First-principles data

BEEF-vdW gives WReS3Te in P3m1 (+2.25% shear strain between [0001] and [1-100]) a calculated band gap of 0.00 eV.
GGA-PBEsol gives NaMgAsO4 in I-4 a calculated band gap of 3.79 eV.
vdW-DF-cx gives CdPbN2 in I-42d a calculated band gap of 0.00 eV.
LAK gives CaGaAlS4 in P4/nbm a calculated band gap of 3.24 eV.
HISS gives Nb2VCN2 in Amm2 a calculated band gap of 0.00 eV.
LDA gives Mg4TeSe3 in Pm-3m a calculated band gap of 1.16 eV.
vdW-DF3-opt1 gives Ga7As5Sb2 in I-4m2 a calculated band gap of 0.00 eV.
mBEEF gives Ta4Se3S5 in P3m1 a calculated band gap of 0.00 eV.